formula, space group, method, result
tetragonal AgZnPO4 (silver zinc phosphate), "I-4, #82", r²SCAN, calculated band gap 2.4 eV
VNiSi, P21/m, r²SCAN, net magnetic moment 0.0 μB per atom
NiPdTe4, P2/m, r²SCAN+rVV10, absorption of a small sphere in water (400 to 700 nm) 18 μm²/μm³; absorption of a small sphere in water (700 to 1350 nm) 3.4 μm²/μm³
Cu2ZrTe2S, C2/m, r²SCAN, bulk over shear modulus 1.92; longitudinal sound speed 3.43 km/s; transverse sound speed 1.90 km/s; mean sound speed 2.12 km/s; Debye temperature 218 K; minimum lattice thermal conductivity 0.48 W/(m K)
orthorhombic C5H9AuBr3N, "Pnma, #62", r²SCAN+rVV10, formation energy -0.1 eV per atom
orthorhombic Sc3VC4, "Immm, #71", r²SCAN, states at the Fermi level per eV per atom of its element (Sc 3d) 0.27; states at the Fermi level per eV per atom of its element (V 3d) 0.99; states at the Fermi level per eV per atom of its element (C 2p) 0.18
monoclinic Rb2YBiTe4, "P2/m, #10", r²SCAN+rVV10, energy above hull 3 meV/atom; cohesive energy 3.51 eV/atom; density 5.41 g/cm³; formation energy with spin-orbit coupling -1.153 eV/atom
Ag2GeO2F2, C2/m, r²SCAN, mean Bader basin volume (Ag) 16.9 Å³; mean Bader basin volume (Ge) 6.0 Å³; mean Bader basin volume (O) 11.4 Å³; mean Bader basin volume (F) 11.2 Å³
monoclinic YAu11In, "C2/m, #12", r²SCAN, "electrons per atom (filled shells, In 5p) 2.6; band centre from the Fermi level (filled shells, In 5p) -4.26 eV"
Ta3Ni4, I4/mmm, r²SCAN, volume 14 Å³ per atom
LaRuCuGa2, P4/nmm, r²SCAN, absorption of a small sphere in water (400 to 700 nm) 20 μm²/μm³; absorption of a small sphere in water (700 to 1350 nm) 4.9 μm²/μm³
tetragonal BaAu2Sn2, "I4/mmm, #139", r²SCAN, unscreened plasma energy of free electrons 5.34 eV; lowest plasmon 10.56 eV; sunlight absorbed by an opaque piece 41 %; daylight through a 10 nm film 22 %; width of hyperbolic range 0.00 eV; mean interband ε2 from 800 to 2500 nm 16
hexagonal Sc4AuGaC2, "P-6m2, #187", r²SCAN, "electrons per atom (filled shells, Sc 3d) 1.7; electrons per atom (filled shells, Au 5d) 9.7; band centre from the Fermi level (filled shells, Au 5d) -5.09 eV; electrons per atom (filled shells, Ga 4s) 1.4; band centre from the Fermi level (filled shells, Ga 4s) -5.51 eV; electrons per atom (filled shells, Ga 4p) 2.3"
monoclinic La3Y2NbN6, "C2/m, #12", r²SCAN, "electrons per atom (filled shells, Nb 4d) 3.0; band centre from the Fermi level (filled shells, Nb 4d) -4.01 eV; electrons per atom (filled shells, N 2p) 4.0; band centre from the Fermi level (filled shells, N 2p) -3.30 eV"
orthorhombic LaSc2Si4, "Immm, #71", r²SCAN, nearest neighbours (Si–Si) 2.40 Å; nearest neighbours (Sc–Si) 2.73 Å; nearest neighbours (La–Si) 3.10 Å
orthorhombic Ba2CeNiO5, "Cmc2_1, #36", HSE06, calculated least direct gap 3.03 eV
trigonal CrCoAs2, "P-3m1, #164", r²SCAN, field gradient Vzz (Cr) -2.59 ×10²¹ V/m²; field gradient's asymmetry (Cr) 0.00; quadrupole coupling size (Cr) 9.40 MHz; highest NQR line (Cr) 4.70 MHz; field gradient Vzz (Co) 1.70 ×10²¹ V/m²; field gradient's asymmetry (Co) 0.01
NbS3, P21/m, r²SCAN+rVV10, elastic constant (C44) 23.2 GPa; elastic constant (C55) 9.7 GPa; elastic constant (C66) 48.9 GPa; elastic constant (C15) -0.3 GPa; elastic constant (C25) -0.1 GPa; elastic constant (C35) 0.4 GPa
NaTlF2, P4/nmm, r²SCAN+rVV10, nearest neighbours (Na–F) 2.13 Å; nearest neighbours (Tl–F) 2.58 Å
berlinite (aluminum phosphate), "P3_121, #152", r²SCAN + SOC, valence spin splitting 0.00 meV; conduction spin splitting 0.00 meV
triclinic C32H30Cu2N6O6, "P-1, #2", HSE06, calculated band gap 3.5 eV
orthorhombic La5Ni, "Cmcm, #63", r²SCAN, volume 33 Å³ per atom
hexagonal V2CrB6, "P6/mmm, #191", r²SCAN, elastic constant (C11) 683 GPa; elastic constant (C12) 114 GPa; elastic constant (C13) 106 GPa; elastic constant (C33) 470 GPa; elastic constant (C44) 208 GPa
Tb2Ir3Ge5, Ibam, r²SCAN, "electrons per atom (filled shells, Ge 4p) 2.8; band centre from the Fermi level (filled shells, Ge 4p) -4.05 eV"